Calculated properties

Within r2SCAN, Y2Pt6Sn [C2/m] is found to have an Y 4d PDOS per atom integrated over occupied states of 1.9, an EF-referenced center of mass of the occupied Y 4d partial DOS of -3.18 eV, a Pt 5d PDOS per atom integrated over occupied states of 9.0, an EF-referenced center of mass of the occupied Pt 5d partial DOS of -3.42 eV, a Sn 5s PDOS per atom integrated over occupied states of 1.3 and an EF-referenced center of mass of the occupied Sn 5s partial DOS of -9.05 eV.

Am2I5 [P21/m] was studied in r2SCAN+rVV10, where its magnetisation μ0M equals 0.54 T and its DOS spin polarization at EF equals 100 %.

XeF3 [P21/c] was studied in r2SCAN shifted to the HSE06 gap with spin–orbit coupling, where its b-axis refractive index at 589 nm equals 1.69, its 589 nm refractive index for polarization 42° off the c-axis equals 1.76 and its refractive index at 589 nm for light polarized at 45° to a equals 1.85.

Within r2SCAN+rVV10, Ca5Bi2Sb2 [Cmce] is found to have an average QTAIM charge of Ca of 1.38 e, an average QTAIM charge of Bi of -1.96 e and an average QTAIM charge of Sb of -1.49 e.

Within r2SCAN, Sc2InPuO8 [Cmmm] is found to have a ΔEf of -2.81 eV/atom.

Within r2SCAN, Hf2NbPd [P4/mmm] is found to have a L* of 82, a CIE a* of -4, a color parameter b* of 8 and a CIE 1976 a,b chroma of 9.

NiGaAl4 [I41/amd] was studied in r2SCAN, where its ΔEf equals -0.29 eV/atom.

CsNaB2Cl8 [P-3] was studied in HSE06, where its calculated energy band gap equals 7.48 eV.